With r2SCAN ΔSCF on r2SCAN+rVV10 geometries, we obtain for a surface Co atom (bonded to 9 Co, and to O of the adsorbate; 0.1 Å above the adsorbate-free surface's top heavy atom) beside reacted WOCl4 (split into Cl3OW (on Co) and Cl (on Co)) on clean (0001) surface of cobalt (θ = 1.19 nm⁻²) (remark: its lab check passed, but had no case like this; its calibration, in a metal, may not carry over; other products may be lower; about the mean of a spin-split line) a BE(Co 2p3/2) relative to the Fermi edge with single-line experimental calibration of 778.35 eV.